First-principles data

formula & space group & case & functional & remark & result \\
\hline
Ti3Te2 (titanium telluride) & I4/mmm & two-dimensional crystal, 1 monolayer & r2SCAN+D3(BJ) & - & mean nearest-neighbour distance 2.810 Å; vertical height h between the lowest and highest atoms 5.665 Å; a 3.508 Å \\
La-Pd-Zn-Al compound La3Pd6Zn2Al & - & slab cut parallel to the (10-10) plane, thickness: approx. 10 Å, indexing: ordered cell, substitution: Sc for outermost La & HSE06 hybrid DFT & doubtful: the cells may differ in a second way, such as a distortion that only some of them made, so their differences needn't come from the stated change & electronic density of states near the Fermi level (within about 0.2 eV) 0.362 states/eV per atom \\
K2MgZrS4 (potassium magnesium zirconium sulfide) & P2/m & - & PET-MAD-S 1.6 (machine-learned potential) & - & ΔE_f -1.76 eV per atom \\
Ga2TeSe & C2/m & two-dimensional crystal, 3-layer & r2SCAN+rVV10 & doubtful & conduction-band effective mass 0.22 m_e \\
RbNaHg2Br6 (rubidium sodium mercury bromide) & R-3 & - & PET-OMat-S (machine-learned potential) & - & ΔE_f -1.06 eV per atom \\
V-Ir compound V8Ir & I4/mmm & (110) facet, d_slab = 12.6 Å & HISS & - & calculated E_g 0.00 eV \\
Zr-Au-Ga compound ZrAuGa & Pnma & (110) facet, d_slab = 6.9 Å & r2SCAN+D3(BJ) & - & electronic density of states near the Fermi level (within about 0.2 eV) 0.569 states/eV per atom \\
GaAl3As4 (gallium aluminum arsenide) & P3m1 & neutral V_{Al} center (site 1 of 6), pure-element reservoirs, 64-atom supercell & DFT (PBEsol) & - & E_form 3.77 eV \\